Calculated properties

[transition-state theory on ωB97M-V//r2SCAN+rVV10] amorphous SiO2 with 4.1 OH per nm², reaction O-[C4H12NSi]* + Hf(OiPr)4 → O-Hf(OiPr)3* + [C4H12NSi]OiPr (Hf(OiPr)4 = tetraisopropoxohafnium) at a full inhibitor layer of bis(dimethylamino)dimethylsilane (bound by SiMe2(NMe2)2 + H* → SiC4H12N* + C2H7N; 2.1 per nm²), 1.45 nm² cell, gas at 10 Pa (remark: not checked against measurements; an unconfirmed saddle; one patch of a glass that a learned potential made; the slab has a lower form; with estimated vibrations): log10(r_net / s⁻¹) per site at 150 °C, competing reactions neglected = -8.4, log10(r_net / s⁻¹) per site at 250 °C, competing reactions neglected = -7.7, log10(r_net / s⁻¹) per site at 350 °C, competing reactions neglected = -7.3
[LAK on r2SCAN geometries] amorphous form of InGaZnO4, In atom (bonded to 5 O; 2.48 Å from the defect) at interstitial H (charge +1; as a hydroxyl; nearest metals Zn at 2.3 Å, In at 2.5 Å, In at 2.6 Å, Ga at 2.8 Å and Zn at 3.0 Å) (remark: such values missed their lab check, which had only other elements; a learned potential made the glass): C_Q(¹¹⁵In) = 272 MHz